Simulation summary

crystal; space group; case; functional; remark; result; experiment
ordered CdSe0.5Te0.5; P3m1, no. 156; point defect Sb_{Te}, 1 in every 9 substituted; PBE; -; energy of substitution 1.53 eV; -
Sr2CdSi2O7; P-421m, no. 113; -; LAK; -; computed band-gap energy 3.95 eV; -
wurtzite BeTe(11-20); P63mc, no. 186; d_slab = 12.0 Å; PBE; -; E_vac − E_CBM 3.07 eV; -
ZnPb3O4; P4mm, no. 99; point defect In_{Pb} (site 3 of 3), 16.7% In substitution; r2SCAN; -; "net spin magnetization integrated over the cell 1 μB; maximum site-projected spin moment 0.296 μB"; -
ordered PtGe0.5Si0.5; -; (100)-oriented slab, ~7 Å thick ({110} of the parent tetragonal lattice), outermost Ge replaced by Zr; PBEsol; -; "mean nearest-neighbour distance 2.474 angstrom; z_max − z_min of the atomic positions 6.135 angstrom; dNN between a substituted site and the rest of the film 2.531 angstrom"; -
half-Heusler ScNiSb(110); -; d_slab = 8.5 Å; r2SCAN; -; ionization energy 3.88 eV; -
Cu3Al2; -; (001) film, about 8 Å thick ({210} on the underlying cubic axes), with Sn for the outermost Al; PBE; -; density of states N(E) averaged over approximately EF ± 0.2 eV 0.303 states/eV per atom; -
ordered InP0.375As0.625; P2, no. 3; -; r2SCAN; -; "unit-cell edge length a 8.537 angstrom; lattice parameter b 6.025 angstrom; cell parameter along the c axis 9.533 angstrom; lattice angle β of the conventional cell 116.6 deg"; -
Lu2Al2GeSi(100); Imm2, no. 44; d_slab = 5.9 Å; RPBE+D3; doubtful: it includes the strain energy of another functional's geometry; surface energy γ 1.34 J m⁻²; -
scheelite-type ZrGeO4(001); -; d_slab = 10.5 Å; MACE-MPA-0 (machine-learned potential); -; surface energy γ 0.89 J m⁻²; -
B3NP2; Imm2; (100) surface, 9.0 Å film; PBEsol; -; E_vac − E_CBM 4.66 eV; -
ordered Sn0.5Ge0.5O2(100); Pmn21, no. 31; d_slab = 4.6 Å; rigid-ion Morse (force field); -; surface energy γ 2.56 J m⁻²; -
In2O3(100); C2/m, no. 12; d_slab = 11.6 Å; PW91; -; computed min. direct gap 0.767 eV; bulk In2O3 (cubic, Ia-3): band gap = 2.8 eV
α-quartz SiO2(0001); -; d_slab = 7.3 Å; HSE06@PBE; -; ionization energy 9.88 eV; SiO2 (amorphous): ionisation energy = 9.4 eV
SrCu2O2; I41/amd, no. 141; point defect N_{O}, 25% N substitution; PBEsol0; doubtful; computed largest spacing between adjacent energy levels near the Fermi level 1.447 eV; undoped SrCu2O2 (tetragonal, I41/amd): band gap = 3.3 eV (direct)
Na2GeTeO6; R3; -; PBEsol; -; "mean clamped-ion dielectric constant 3.298; direction-averaged n(0) 1.816; birefringence (ne − no) -0.233"; -